crystal; system; theory; remark; result
gas-phase reaction Ti(nPr)Cl3 → TiHCl3 + propene; -; r²SCAN-D4//PBE0-D3(BJ); not checked against measurements; molar enthalpy of reaction, Δ_rH_m, at 298 K 146.4 kJ/mol
the gas-phase reaction WCl5 + H2O → WCl4(OH) + HCl; -; CCSD(T)//PBE0-D3(BJ); "not checked against measurements; spin-orbit coupling is treated only roughly"; molar enthalpy of reaction, Δ_rH_m, at 298 K -11.6 kJ/mol
AlH(CH3)2 + OH → AlH(CH2)(CH3) + H2O (abstraction, gas phase); -; PW6B95-D3(BJ)//ωB97X-D3(BJ); -; H(products) − H(reactants) at 298 K -77.6 kJ/mol
gas-phase reaction Sn(OEt)4 + H2O → Sn(OH)(OEt)3 + EtOH; -; ωB97M(2)//PBE0-D3(BJ); not checked against measurements; molar enthalpy of reaction, Δ_rH_m, at 298 K 6.2 kJ/mol
reaction of TaF5 with HCl to form TaClF4 and HF in the gas phase; -; PW6B95-D3(BJ)//ωB97X-D3(BJ); the same calculation in ωB97M-V missed its lab check on transition metals' reaction enthalpies; H(products) − H(reactants) at 298 K 28.5 kJ/mol
gas-phase reaction Ba(NEt2)2 → Ba(NHEt)(NEt2) + C2H4; -; CCSD(T)//PBE0-D3(BJ); not checked against measurements; molar enthalpy of reaction, Δ_rH_m, at 298 K 77.4 kJ/mol
gas-phase reaction Al(Me-amd)(CH3)2 → AlH(CH3)2 + CH3NC(CH3)NCH2; Me-amd: N,N'-dimethylacetamidinate; r²SCAN+rVV10//PBE0-D3(BJ); the same calculation in ωB97M-V missed its lab check; 298 K enthalpy of reaction 329.2 kJ/mol
gas-phase reaction Co(dmap)2 + H2O → Co(OH)(dmap) + Hdmap; dmap: 1-dimethylamino-2-propoxo; r²SCAN-D4//PBE0-D3(BJ); not checked against measurements; molar enthalpy of reaction, Δ_rH_m, at 298 K 111.9 kJ/mol
gas-phase reaction Ta(nBu)Cl4 → TaHCl4 + C4H8; C4H8: 1-butene; PBE0-D3(BJ); not checked against measurements; "molar enthalpy of reaction, Δ_rH_m, at 298 K 125.3 kJ/mol; ΔS of reaction at T = 298 K and p = 1 bar 173 J/(mol K)"
gas-phase reaction Hf(CH3O)3Cp + Si(O)(OSiH3)2 → Hf(OSi(OCH3)(OSiH3)2)(CH3O)2Cp; "second reactant: a molecular model of a silanone, which is an Si=O; surface modeled: silica"; PBE0-D3(BJ)//ωB97X-D3(BJ); not checked against measurements; H(products) − H(reactants) at 298 K -339.2 kJ/mol
homogeneous gas reaction in which NbF5 and AlH(CH3)2 swap ligands to yield NbHF4 and Al(CH3)2F; -; ωB97M-V//ωB97X-D3(BJ); not checked against measurements; "H(products) − H(reactants) at 298 K -37.2 kJ/mol; Δ_rG(100 °C, 1 bar) -42.2 kJ/mol; Δ_rG(200 °C, 1 bar) -43.6 kJ/mol; Δ_rG(300 °C, 1 bar) -45.1 kJ/mol; Δ_rG(400 °C, 1 bar) -46.5 kJ/mol"
gas-phase reaction SiMe3(OEt) + HF → SiMe3F + EtOH; -; ωB97M-V//PBE0-D3(BJ); not checked against measurements; "molar enthalpy of reaction, Δ_rH_m, at 298 K -45.0 kJ/mol; Gibbs free energy change of the reaction at 298 K and 1 bar -50 kJ/mol; Gibbs free energy change of the reaction at 500 K and 1 bar -56 kJ/mol; Gibbs free energy change of the reaction at 700 K and 1 bar -61 kJ/mol"
gas-phase reaction AsH2(iBu) → AsH3 + Me2C=CH2; -; ωB97M-V//PBE0-D3(BJ); not checked against measurements; "molar enthalpy of reaction, Δ_rH_m, at 298 K 75.0 kJ/mol; Gibbs free energy change of the reaction at 298 K and 1 bar 31 kJ/mol; Gibbs free energy change of the reaction at 500 K and 1 bar 0.0 kJ/mol; Gibbs free energy change of the reaction at 700 K and 1 bar -30 kJ/mol"
gas-phase reaction Al(CH3CH(CH2)CH3)2(MeCp) → Al(CH3CH(CH2)CH3)(CH3CHCH2)(MeCp) + CH3; -; optB88-vdW//PBE0-D3(BJ); not checked against measurements; 298 K enthalpy of reaction 305.4 kJ/mol
gas-phase reaction Si(CH3)3(OCH3) + Si(OH)3(Si(OH)3) → Si(CH3)3(Si(OH)3) + Si(OH)3(OCH3); "second reactant: a molecular model of an oxygen vacancy, which is an Si-Si bond; surface modeled: silica"; r²SCAN-D4//ωB97X-D3(BJ); not checked against measurements; H(products) − H(reactants) at 298 K -15.0 kJ/mol
gas-phase reaction IrHF2 → IrF + HF; -; ωB97M-V//PBE0-D3(BJ); "not checked against measurements; unsure, as CCSD(T) disagrees; spin-orbit coupling is treated only roughly"; "molar enthalpy of reaction, Δ_rH_m, at 298 K 198.1 kJ/mol; Gibbs free energy change of the reaction at 298 K and 1 bar 161 kJ/mol; Gibbs free energy change of the reaction at 500 K and 1 bar 136 kJ/mol; Gibbs free energy change of the reaction at 700 K and 1 bar 112 kJ/mol"